r2SCAN run on a-InGaZnO₄ cooled at a rate of 3 × 10¹² K/s, O atom (bonded to 2 Ga and 1 Zn; 3.17 Å from the defect) at interstitial H (charge -1; as H on metal; nearest metals Zn at 1.6 Å, Zn at 1.8 Å, Ga at 2.8 Å, Ga at 3.0 Å and In at 3.1 Å) (remark: such values missed their lab check; a learned potential made the glass; usually not the lowest form at this charge) finished: quadrupole coupling C_Q of ¹⁷O = -4.98 MHz, field-gradient asymmetry η = 0.68